DFT results

crystal, symmetry, system, functional, remark, result
Al1 Ga1 N1 P1, "P-4m2, no. 115", -, PET-OMat-S (machine-learned potential), -, elastic stiffness coefficient c44 78.53 GPa; ν_VRH 0.253; Vickers hardness (empirical model) 9.936 GPa; longitudinal sound speed in the polycrystalline material 7.236 km s⁻¹; polycrystalline transverse sound velocity 4.162 km s⁻¹; Debye temperature ΘD from the average sound velocity 552.1 K
Hf1 N2 Sc1, "R-3m, no. 166", -, PBEsol, -, cell volume per atom 11.3 Å3/atom
TiWSi, P4/nmm, -, LDA, -, cell volume per atom 15.0 Å3/atom
Ni1 Pd5, "Cmmm, no. 65", -, PBEsol, -, cell volume per atom 14.0 Å3/atom
Ba1 Cu3 Si1, "R3m, no. 160", -, PBEsol, doubtful: the cell is unstable against strain in DFT, elastic stiffness coefficient c11 73.20 GPa; elastic stiffness coefficient c12 121.2 GPa; elastic stiffness coefficient c13 48.90 GPa; elastic stiffness coefficient c33 106.9 GPa; elastic stiffness coefficient c44 -75.03 GPa
Hf1 O4 Sn1, "C2/c, no. 15", +0.75% biaxial strain in the (100) plane, DD-r2SCANH, -, theoretical VBM–CBM gap 5.73 eV
Co6 Ga1 Si4 Zn1, "P6/mmm, no. 191", -, PBEsol+DMFT, -, largest long-lived d-shell local moment in the paramagnetic state 0.289 Bohr magnetons; max. instantaneous d moment 1.353 Bohr magnetons; mass enhancement m*/m 1.526
Ba4P2IBr, P2/m, -, PET-OMat-S (machine-learned potential), -, cell volume per atom 40.0 Å3/atom
As1 Cu3 S4, "P-43m, no. 215", -, mBEEF, -, electronic density of states near the Fermi level (within about 0.2 eV) 0.304 states/eV per atom
Cu1 Sn1 Sr1, "P63/mmc, no. 194", -, LDA, -, formation energy from the elements -0.42 eV/atom
CoNiTe2O2, P4mm, +1.2% biaxial strain in the (001) plane, PBEsol, -, electronic density of states near the Fermi level (within about 0.2 eV) 0.679 states/eV per atom; electron spin polarization in an energy window around EF 2.72 %; maximum spin magnetic moment on a single atom 0.507 Bohr magnetons; ⟨σ∥⟩ (tension positive) 2.232 GPa
Ba1 Ge1 Rh1 Si2, "I4mm, no. 107", -, PBEsol, -, "elastic stiffness coefficient c33 154.4 GPa; elastic stiffness coefficient c44 53.29 GPa; Drude ħω_p (rms average over x, y and z) 3.921 eV; intraband plasma energy for polarisation parallel to the basal plane 3.826 eV; Drude ħω_p (c-axis component) 4.106 eV; direction-averaged resistivity scaling figure of merit (ρ0λ) 19.38 10⁻¹⁶ Ω m²"
Au1 Sb1, "P63/mmc, no. 194", -, r2SCAN, -, "electronic density of states near the Fermi level (within about 0.2 eV) 0.377 states/eV per atom; average vF 8.822 10⁵ m/s; Drude ħω_p (rms average over x, y and z) 8.030 eV; intraband plasma energy for polarisation parallel to the basal plane 7.816 eV; Drude ħω_p (c-axis component) 8.441 eV; direction-averaged resistivity scaling figure of merit (ρ0λ) 9.398 10⁻¹⁶ Ω m²"
Co2Ni2GeTi, P4mm, -, PBEsol+DMFT, -, largest long-lived d-shell local moment in the paramagnetic state 0.286 Bohr magnetons; max. instantaneous d moment 1.592 Bohr magnetons; mass enhancement m*/m 1.495
MgSc2Au, Fm-3m, -, PBEsol, -, "elastic stiffness coefficient c44 52.36 GPa; Drude ħω_p (rms average over x, y and z) 3.717 eV; direction-averaged resistivity scaling figure of merit (ρ0λ) 12.78 10⁻¹⁶ Ω m²; ν_VRH 0.322; longitudinal sound speed in the polycrystalline material 4.433 km s⁻¹; polycrystalline transverse sound velocity 2.272 km s⁻¹"
In2 Se4 Zn1, "P-42m, no. 111", "+2% biaxial strain in the (001) plane, other dimensions held", LDA, -, strain energy 6.230 meV atom⁻¹; ⟨σ∥⟩ (tension positive) 1.856 GPa